InGaZnO4 (amorphous, quench rate = 3 K/ps), O atom (bonded to 1 In and 3 Ga; 2.55 Å from the defect) at an O vacancy holding two H (charge 0; as two H on metals; the missing O was bonded to 3 In and 1 Zn; nearest metals Zn at 1.9 Å, In at 2.2 Å, In at 2.2 Å, In at 2.3 Å and Ga at 3.1 Å) by HSE06 on r2SCAN geometries (remark: such values missed their lab check; a learned potential made the glass) -> quadrupole coupling C_Q of ¹⁷O 2.56 MHz